First-principles data

When a Ga atom (bonded to 4 O at 1.86 to 1.92 Å) in amorphous In-Ga oxide (In:Ga = 1:2) (defect-free, quenched sample 3) is calculated with HSE06 on r²SCAN geometries (remark: such values missed their lab check; a learned potential made the glass), the ⁷¹Ga quadrupole coupling constant (C_Q) is -11.3 MHz.
When Mo diffusion along the coincidence interface of Rh(111) with Ti-terminated TiN(111) (matched at 16:13 surface cells, rotated by 13.9°, TiN strained by -0.4% and -0.4%) is calculated with DFT (PBEsol) (remark: the same calculation in r2SCAN missed its lab check; an idealized interface; metastable, as the host can rebuild around the defect), the total activation energy for diffusion along [-101] is 3.85 eV, the total activation energy for diffusion along [1-21] is 3.85 eV, the change in diffusion activation energy from bulk to boundary (direction of lowest activation energy) is -0.38 eV and the difference between grain-boundary and bulk activation energies plus segregation energy (lowest-barrier direction) is -0.22 eV.
We ran DFT (r2SCAN) on the F_O-Ga_Zr complex in m-ZrO2 (charge 0, on the O site with 3 Zr at 2.05 to 2.16 Å) (remark: such values missed their lab check, which had only other elements) and found that its defect-induced change in the 3d binding energy of one zirconium atom 3.0 Å from the center of the defect (initial-state model, relative to the perfect crystal) is 0.00 eV, its defect-induced change in the 3d binding energy of one zirconium atom 3.2 Å from the center of the defect (initial-state model, relative to the perfect crystal) is 0.26 eV and its defect-induced change in the 3d binding energy of one zirconium atom 3.8 Å from the center of the defect (initial-state model, relative to the perfect crystal) is -0.10 eV.
When a single additional Sb atom in NiSi [Pnma] (having taken the site of one Si, which it pushed off) is calculated with DFT (r2SCAN), the Sb Bader charge is 0.38 e, the Sb magnetic moment is 0 μ_B, the relaxation volume is 29.8 Å^3, the shortest antimony-nickel distance is 2.41 angstrom and the shortest antimony-silicon distance is 2.79 angstrom.
When a single Pd adatom on 4H-SiC(0001), with one H on each top Si atom is calculated with transition-state theory on r²SCAN+rVV10 (remark: this method missed its lab check on barriers), the single-path hopping rate in the most favorable direction at 25 °C is 1.2e+09 s⁻¹, the single-path hopping rate in the most favorable direction at 100 °C is 5.7e+09 s⁻¹, the single-path hopping rate in the most favorable direction at 250 °C is 3.2e+10 s⁻¹ and the single-path hopping rate in the most favorable direction at 400 °C is 8.5e+10 s⁻¹.
We ran PBE0-D3(BJ)/SMD//B3LYP-D4 on the formation of SnF3(OH) and Sn(OH)4 from H2O and Sn(OH)3(OSnF3) in aqueous solution (undissociated molecules at 1 mol/L in pure water, no explicit solvent) (remark: checked against only a few measurements) and found that its change in Gibbs energy on reaction at 25 °C is -9.3 kJ mol⁻¹.
When (Ga, V) co-doped rutile TiO2 with 1 Ga and 1 V on Ti sites in 16 formula units (lowest arrangement found, stress-free, space group Cm) is calculated with r²SCAN+rVV10 (remark: not checked against measurements), the maximum deviation of oxygen from its ideal crystallographic position is 0.10 angstrom.
When H interstitial migration in NbSi2 [P6222] is calculated with DFT (r2SCAN) (remark: not checked against measurements), the migration energy Em along [001] excluding zero-point energy is 0.44 eV and the ZPE-corrected diffusion barrier along [001] is 0.43 eV.
When the reaction Ru(dmbd)(CO)3* → Ru(CH3C(CH)C(CH2)CH3)(CO)3* + H* on Ru(10-15) precovered with 5.9 O per nm² (1.69 nm² cell, dmbd: 2,3-dimethylbutadiene) is calculated with r²SCAN+rVV10//rev-vdW-DF2 (remark: the same calculation in rev-vdW-DF2 missed its lab check on clean surfaces' barriers; the search may have missed a lower arrangement of the layer; the clean surface was searched harder than the layer; it binds differently on the clean surface), the transition-state energy relative to that on the clean surface, both referenced to the gas phase is 2.47 eV.
We ran r²SCAN+rVV10 on the reaction Si-O + CH3OH → Si-OCH3 + H-O of one molecule with one Si-O bond in amorphous Si36O75H6 cell representing SiO2 with one OH per six silicon atoms (at one 1.61 Å bond picked for a low product, with the attacked Si bonded to 4 O, and the leaving O to 2 Si at an angle of 141° to the bond, in the product) (remark: the glass is a bond-switching model) and found that its Bader charge on the attacked Si atom is 3.26 e, its net atomic charge of the leaving O from Bader analysis is -1.48 e, its QTAIM charge of the molecule's O atom is -1.40 e and its Bader charge q(H) of the transferred atom is 0.67 e.
When an Al atom (bonded to C and 2 Cl, and to 3 O of the surface) of intact adsorbed AlMeCl2 on bare α-Al2O3(0001) (coverage 0.73 per nm²) is calculated with r²SCAN ΔSCF on r²SCAN+rVV10 geometries (remark: its lab check passed, but had no case like this), the Al 2p3/2 core-level shift with respect to the substrate line is 1.65 eV, the initial-state component of the Al 2p3/2 binding energy shift with respect to the substrate line is 1.69 eV and the ΔBE_final(Al 2p3/2) vs. substrate peak is -0.04 eV.
We ran rev-vdW-DF2 on a supported Re3 cluster on the bare (10-10) facet of ZnO in the wurtzite (B4) structure (unreacted with the surface) (remark: the same calculation in r2SCAN+rVV10 missed its lab check; rests on an intact structure that is metastable against reacting with the surface; the flat form may be barely stable, or a saddle) and found that its total energy difference, heaped or upright configuration minus flat-lying configuration is -0.17 eV.
We ran r²SCAN+rVV10 on a rearranged form of bare β-Si3N4(0001), after adsorbing 4.0 H per nm² (1.50 nm² cell) and found that its shift of the vacuum level from the unmodified surface, relative to the potential deep in the slab is -0.99 eV.
We ran HSE06 on r²SCAN geometries on an O atom (bonded to 3 Zn; to 1 In and 3 Zn without the defect; 2.26 Å from the defect) at an O vacancy (charge +2; the missing O was bonded to 1 In and 2 Zn; nearest metals Zn at 2.0 Å, In at 2.1 Å, Zn at 2.4 Å, Zn at 3.4 Å and Zn at 3.4 Å) in amorphous In-Zn oxide (In:Zn = 1:1) (remark: such values missed their lab check; a learned potential made the glass; includes a lasting rearrangement of the glass) and found that its ¹⁷O quadrupolar coupling constant C_Q is 3.17 MHz.
When the reactant adduct in the vapor-phase protolysis step WO(NH2)Cl3 + NH3 → WO(NH2)2Cl2 + HCl (singlet) is calculated with ωB97X-D3(BJ), the W–Cl distance (bond broken in the reaction) is 2.45 angstrom, the Mayer bond order of the W–Cl bond broken in the reaction is 0.86, the H–N distance (bond broken in the reaction) is 1.02 angstrom, the Mayer bond order of the H–N bond broken in the reaction is 0.95, the distance between the W and N atoms that become bonded in the reaction is 2.29 angstrom and the MBO of the W–N bond that forms in the reaction is 0.48.
When a Co atom (bonded to 5 C; one of 2 alike) of intact adsorbed dicobalt hexacarbonyl tert-butylacetylene on bare cubic TaN(100), distorted (coverage 0.65 per nm²) is calculated with r²SCAN ΔSCF on r²SCAN+rVV10 geometries (remark: its lab check passed, but had no case like this; the thin slab distorts; the surface is metastable, as it has a lower form; a lower magnetic state wasn't used; partly dissociated, with a bond stretched by over 18%; the slab is probably too thin, so it may be 0.4 eV off; its calibration, in a metal, may not carry over; less sure for a transition metal in a compound), the binding energy of the Co 2p3/2 photoemission line (zero at the Fermi level, calibrated using one measured line) is 779.98 eV.
We ran one-shot HSE06 on r²SCAN+rVV10 orbitals and geometries on an isolated slab with 6 metal-atom layers built from bulk ferroelectric Pca21 HfO2 in the (001) orientation (polar axis c, 1×2 cell, with 2 × (OH⁻ added on the positive face and H⁺ added on the negative face), doped with 1 Be for Hf and 1 O vacancy per 52 Å² cell, dopants in the middle layers) (remark: not checked against measurements; sensitive to the arrangement of H; the k-mesh can miss a band edge) and found that its ionization energy of the negative polar surface is 7.92 eV, its electron affinity (positive polarization face) is 1.99 eV, its electron affinity χ of the negatively poled surface is 2.62 eV and its calculated Eg (counting any surface states) is 5.30 eV.
We ran r²SCAN+rVV10 on rescaled rev-vdW-DF2 geometries on outward diffusion of N at the Co/Si-terminated CoSi(100) surface (1.3 N atoms/nm², from its most stable site up to 2.15 Å deep to that on the surface) (remark: not checked against measurements; the slab may have a lower magnetic state) and found that its overall activation energy (no ZPE) is 0.75 eV.
When the metal atom (of those within 4 Å) whose 1s level changes most at an O vacancy (charge +2) in amorphous In-Zn oxide (In:Zn = 1:2) is calculated with HSE06 on r²SCAN geometries (remark: such values missed their lab check, which had only other elements; a learned potential made the glass; some sites aren't minima in HSE06; some sites include a lasting rearrangement of the glass), the ¹¹⁵In C_Q magnitude (mean of 9 In sites) is 260 MHz, the smallest ¹¹⁵In NMR quadrupolar coupling magnitude C_Q among 9 sites where the atom in question is indium is 156 MHz, the highest absolute value of C_Q(¹¹⁵In) across 9 sites occupied by indium is 372 MHz and the site-to-site variation in the absolute ¹¹⁵In quadrupole coupling constant C_Q (1σ, 9 indium sites) is 71 MHz.
We ran LAK ΔSCF on r²SCAN geometries on a Zn atom (neighbours O at 1.94, 1.95, 1.97 and 2.05 Å; nearest metal Zn at 2.74 Å) in amorphous ternary oxide containing gallium and zinc in a mole ratio of 1 to 2 (defect-free, quenched sample 5) (remark: not checked against measurements; a learned potential made the glass) and found that its Zn 2p core-level binding energy shift relative to the Zn average in the defect-free film is 0.23 eV.
When the reaction Co(CH3)* + F* → Co vacancy + CoF(CH3)(g) at a top Co atom (originally bonded to 5 F) on (110) CoF2 surface (1.25 nm² cell) is calculated with r²SCAN+rVV10 (remark: not checked against measurements), the E_des of the etch product is 3.63 eV.
When inward diffusion of Cl at the Si/Ti-terminated C54-TiSi2(131) surface (axes a < b < c, 1.4 Cl atoms/nm², from its most stable site on the surface to that 2.15 to 4.3 Å deep) is calculated with r²SCAN+rVV10 + harmonic transition-state theory on rescaled rev-vdW-DF2 geometries and vibrations (remark: not checked against measurements; rough, as the saddle is mainly a motion of other atoms; the saddle leads to a state with a displaced host atom), the log₁₀[k(200 °C)/s⁻¹] is -61.4, the log₁₀[k(300 °C)/s⁻¹] is -48.7 and the log₁₀[k(400 °C)/s⁻¹] is -39.8.
We ran hybrid DFT (HSE06) on the Al_Si-N_O complex in HfSiO4 [I41/amd] (charge +1, spin 1/2, about C1 symmetry, nucleus: Si with 4 O at 1.60 to 1.75 Å, 2.55 Å from the atom with the most spin) (remark: this charge is never the stable one) and found that its atomic spin population (Voronoi partitioning) is 0.009 electrons, its s-orbital spin population in the atom's PAW sphere is 0.003 electrons, its l = 1 component of the spin population in the atom's PAW sphere is 0.007 electrons and its d contribution to the site's PAW-sphere spin magnetisation is 0.002 electrons.
We ran HSE06 on r²SCAN geometries on an O atom (bonded to 1 Ga and 3 Zn; 2.81 Å from the defect) at an O vacancy (charge +2; the missing O was bonded to 4 Zn; nearest metals Zn at 1.9 Å, Zn at 2.0 Å, Zn at 2.3 Å, Zn at 2.4 Å and Ga at 2.9 Å) in amorphous ternary oxide containing gallium and zinc in a mole ratio of 1 to 5 (remark: such values missed their lab check; a learned potential made the glass) and found that its ¹⁷O quadrupolar coupling constant C_Q is -2.10 MHz.